First-principles data

Y<sub>6</sub>RuIn<sub>2</sub> in P31m, Cd<sub>In</sub>, substitution level 1/6 | TM | density of states within about 0.4 eV of the Fermi level: 1.234 states/eV per atom